Simulation summary

AlN, Be_{Al}-Li_{Al} complex, charge -1, spin 1, about C1 symmetry, nucleus: N with 3 Al at 1.89 to 1.90 Å and 1 Li at 2.30 Å, 3.44 Å from the atom with the most spin by DD-PBE0 on HSE06 geometries → isotropic ¹⁴N hyperfine coupling a 10.3 MHz, axial ¹⁴N hyperfine coupling b (A∥ = a + 2b) 17.0 MHz, quadrupole coupling eQVzz/h of ¹⁴N 5.34 MHz, net spin on the atom (in its Voronoi cell) 0.727 electrons
gaseous Co(NH2)(iPr-amd)⁺, quintet, cation of: amido(N,N'-diisopropylacetamidinato)cobalt by ωB97M-V//ωB97X-D3(BJ) (remark: the singlet is spin-contaminated, so the true gap may differ much; a ground state's spin is unsure) → electronic energy of the singlet relative to the quintet 0.44 eV
Mo(110) + 0.5 ML O (3-fold hollow, 2×1), one impact of a neutral 25 eV Xe atom, incident along the normal, on a line that passes 0.97 Å from Mo 0.1 Å below the top and 1.70 Å from Mo at the top, slab at 0 K by r2SCAN molecular dynamics (remark: one trajectory, not a mean) → greatest depth of the Xe (below the host's highest atom, negative above it) -1.00 Å, closest approach of the projectile to any Mo atom 1.96 Å, closest approach of the projectile to any O atom 2.66 Å, greatest recoil energy of any of the slab's Mo atoms 9.67 eV, greatest recoil energy of any of the slab's O atoms 0.35 eV
clean Ru(0001), C atom (bonded to 3 H and C; one of 3 alike) of intact adsorbed tBuOH, 0.99 nm⁻² coverage by r2SCAN on r2SCAN+rVV10 geometries → Bader charge of C (ground state) -0.01 e, Bader charge of C (with the core hole, counting its charge) -1.11 e, adsorbate's gain of Bader electrons with the core hole (which overstates the charge transfer) 0.35, range of the initial-state C 1s shifts over the like atoms (highest less lowest) 0.11 eV
zinc-blende Ge0.5Si0.5, Au_{i} defect, ordered host, defect in charge state +1, excluding free-carrier scattering by r2SCAN + T-matrix and Boltzmann transport (remark: this method missed its lab check on dopants that give free carriers; may not be converged in the phonon mesh; the real, disordered material conducts heat much less well; rough, as an atom is too loosely held to be harmonic) → threshold defect concentration (lowering the lattice thermal conductivity at 300 K by 10%) 5.5e+17 cm⁻³, threshold defect concentration (lowering the lattice thermal conductivity at 300 K by 50%) 1.4e+19 cm⁻³
silicon vacancy with 3 added hydrogen atoms near the interface of Si3N4 on silicon(001), distance from interface 1 into the Si: 1.2 Å by HISS (remark: one site in one model; shallow levels aren't counted; a nearby site is lower; a lower state of another sort isn't counted; includes a wider rearrangement of the stack; its depth differs with its charge) → stable charge with the Fermi level at the VBM of Si 1 e, stable charge with the Fermi level at the CBM of Si -1 e
amorphous In-Ga oxide (In:Ga = 1:5), Ga atom (bonded to 4 O and 1 H; to 4 O without the defect; 1.72 Å from the defect) at interstitial H (charge -1; as H on metal; nearest metals Ga at 1.6 Å, Ga at 1.7 Å, Ga at 2.7 Å, Ga at 3.1 Å and Ga at 3.1 Å) by DFT (r2SCAN) (remark: not checked against measurements; a learned potential made the glass; usually not the lowest form at this charge; without the cell's charged background, about 0.2 eV higher per unit of positive charge; with the core hole its sign may differ) → initial-state Ga 1s binding-energy shift (relative to its element's mean in the defect-free film) -0.20 eV, initial-state Ga 1s binding-energy shift (relative to the same atom without the defect) -0.35 eV
Pt_Si–H complex near the Si(001)/SiO2 interface, distance from interface 1 into the Si: 3.6 Å by DFT (r2SCAN) (remark: one site in one model; shallow levels aren't counted) → stable charge with the Fermi level at the VBM of Si 1 e, stable charge with the Fermi level at the CBM of Si -1 e